First-principles data

formula & case & theory & remark & reaction barrier referenced to the separately adsorbed reactants [eV] \\
\hline
reaction Ru(acac)2(CO)2* + H* → Ru(acac)(CO)2* + Hacac* on Ru(0001) & Hacac: acetylacetone (enol), acac: acetylacetonate & rev-vdW-DF2 & this method missed its lab check; a lower path, on which other bonds change too, may exist; only an estimate, as no saddle converged & 1.08 \\
the reaction CH2CO* + O* → CHCO* + OH* on Co(0001) & - & RPBE//rev-vdW-DF2 & - & 1.02 \\
reaction Rh(Me-amd)* + H* → Rh* + HMe-amd* on Si-terminated MnP-type RhSi(011) (axes b < a < c) & HMe-amd: N,N'-dimethylacetamidine, Me-amd: N,N'-dimethylacetamidinate & RPBE//rev-vdW-DF2 & the saddle is only one stage's, and another may be higher; DFT didn't follow the whole path & 0.86 \\
reaction Mo((CH3)3CN)2(N(CH3)2)2* + O* → Mo(CH3C(CH2)(CH3)N)((CH3)3CN)(N(CH3)2)2* + OH* on Mo(111) & - & RPBE//rev-vdW-DF2 & - & 0.78 \\
c-[CH(O)CHCH$_2$CH$_2$CHCH]* + O* → c-[CH(O)CHCH$_2$CHCHCH]* + OH* on Ir(111) & - & r2SCAN+rVV10//rev-vdW-DF2 & the same calculation in rev-vdW-DF2 missed its lab check; a lower path, on which other bonds change too, may exist & 1.33 \\
the reaction MoCl2* + H* → MoCl* + HCl* on Si-terminated hexagonal MoSi2(10-11) & - & RPBE//rev-vdW-DF2 & a bond is so stretched that an adsorbate may be little more than its pieces; the saddle is only one stage's, and another may be higher; the path may not begin at the reactant's pose; DFT didn't follow the whole path & 1.21 \\
Langmuir–Hinshelwood step H$_2$* + Cl* → HCl* + H* on Al-terminated Al$_3$Ti(110) & - & RPBE//rev-vdW-DF2 & DFT didn't follow the whole path & 1.41 \\
Al(N(CH3)2)2* + RuCl2(CO)3* → Al(N(CH3)2)2Cl* + RuCl(CO)3* on the Al-terminated RuAl(100) surface & - & r2SCAN+rVV10//rev-vdW-DF2 & the same calculation in rev-vdW-DF2 missed its lab check; close to its periodic image, so may depend on the cell's size; a lower path, on which other bonds change too, may exist; a lower minimum lies just before the saddle & 0.13 \\
reaction Ti(CH3CH(CH3)O)2* + H* → Ti(CH3CH(CH3)O)* + CH3CH(CH3)OH* on Si-terminated C49-TiSi2(021) (axes a < c < b) & - & optB88-vdW//rev-vdW-DF2 & the same calculation in rev-vdW-DF2 missed its lab check; the surface itself rearranges; only an estimate, as no saddle converged & 1.68 \\
reaction Me-amd* + O* → CH3NC(CH3)NCH2* + OH* on Rh(111) & Me-amd: N,N'-dimethylacetamidinate & RPBE//rev-vdW-DF2 & - & 1.42 \\
reaction of adsorbed Ta(CH$_3$O) with adsorbed H to give adsorbed Ta and adsorbed CH$_3$OH on the Si-terminated (10$\bar{1}$2) surface of TaSi$_2$ & - & RPBE//rev-vdW-DF2 & the saddle is only one stage's, and another may be higher; DFT didn't follow the whole path & 2.30 \\
Al(CH$_3$CH(CH$_2$)CH$_3$)2(ad) + IrCl(CO)$_3$(ad) → Al(CH$_3$CH(CH$_2$)CH$_3$)2Cl(ad) + Ir(CO)$_3$(ad) on IrAl(110) (Al/Ir-terminated) & - & r2SCAN+rVV10//rev-vdW-DF2 & the same calculation in rev-vdW-DF2 missed its lab check; only an estimate, as no saddle converged & 0.10 \\
CH$_3$NC(CH$_3$)NCH$_2$* + O* → CH$_3$NC(CH$_3$)NCH* + OH* on Ni(111) & - & rev-vdW-DF2 & this method missed its lab check & 1.24 \\
reaction NH* + O* → OH* + N* on Mo/N-terminated β-Mo2N(001) & - & RPBE//rev-vdW-DF2 & the barrier may be too low, as DFT didn't follow the whole path; a much lower path may exist & 1.28 \\
surface reaction TiBr4* + AlCl3* → AlBrCl3* + TiBr3* on the Al-terminated γ-TiAl(110) surface & - & r2SCAN+rVV10//rev-vdW-DF2 & the same calculation in rev-vdW-DF2 missed its lab check; close to its periodic image, so may depend on the cell's size; the slab's lower magnetic state isn't used; further bonds break past the saddle & 0.93 \\
step TiCl* + H* → Ti* + HCl* on the N/Ti-terminated TiN(100) surface & - & optB88-vdW//rev-vdW-DF2 & the same calculation in rev-vdW-DF2 missed its lab check; the saddle is only one stage's, and another may be higher; freeing the products takes more than this barrier; DFT didn't follow the whole path; a reactant or product has no intact minimum & 2.23 \\